Computed values

Crystal; Symmetry; Functional; Result
Ca(H2SO4)2(HSO4)2; #2; r2SCAN+rVV10; "rms displacement along one axis at 298 K (Ca) 0.136 Å; rms displacement along one axis at 298 K (H) 0.205 Å; rms displacement along one axis at 298 K (S) 0.144 Å; rms displacement along one axis at 298 K (O) 0.181 Å"
Co3Ni4Ir; #12; r2SCAN+SOC; "magnetic anisotropy constant 1.76 MJ/m³; magnetic anisotropy energy 0.14 meV per magnetic atom; magnetic anisotropy field 3.7 T; magnetic hardness parameter 1.26; bound on the energy product 278 kJ/m³"